Calculated properties

When a polar Pca2_1 Hf0.5Zr0.5O2(001) slab between the Ti faces of two TiN(111) electrodes shorted together (8 cation planes thick, ordered alloy, rock-salt TiN strained to fit the film, single domain, polarization counted from cubic fluorite, with Ge in place of all the outermost cations at its top interface, polarized toward the top interface, at the interface that the polarization points toward) is calculated with r2SCAN+rVV10 (remark: not checked against measurements; an interface reacted; the film reconstructed here), the areal density of O(film)–Ti(electrode) contacts is 22.7 per nm², the shortest contact distance between film O and electrode Ti atoms is 1.94 Å, the avg. contact length, film O to electrode Ti is 1.99 Å, the areal density of Ge(film)–Ti(electrode) contacts is 11.4 per nm², the shortest contact distance between film Ge and electrode Ti atoms is 2.49 Å and the avg. contact length, film Ge to electrode Ti is 2.82 Å.